Calculated properties

| Formula | Space group | Method | Result |
|---|---|---|---|
| Ga2InMg8 | C2/m, No. 12 | r²SCAN | elastic constant (C11) 63.6 GPa; elastic constant (C12) 31.3 GPa; elastic constant (C13) 29.4 GPa; elastic constant (C22) 81.4 GPa; elastic constant (C23) 33.7 GPa; elastic constant (C33) 79.4 GPa |
| GaAu4Ge | P2/m, No. 10 | r²SCAN | elastic constant (C44) 18.4 GPa; elastic constant (C55) 27.6 GPa; elastic constant (C66) 13.7 GPa; elastic constant (C15) -7.6 GPa; elastic constant (C25) -4.9 GPa; elastic constant (C35) 3.1 GPa |
| Li6TeO6 | R-3, No. 148 | r²SCAN | elastic constant (C11) 134 GPa; elastic constant (C12) 29.6 GPa; elastic constant (C13) 14.6 GPa; elastic constant (C33) 98.8 GPa; elastic constant (C44) 55.9 GPa; elastic constant (C14) 31.5 GPa |
| Al16Fe3Y4 | P4/mmm, No. 123 | r²SCAN | elastic constant (C11) 170 GPa; elastic constant (C12) 52.7 GPa; elastic constant (C13) 39.8 GPa; elastic constant (C33) 191 GPa; elastic constant (C44) 63.6 GPa; elastic constant (C66) 79.8 GPa |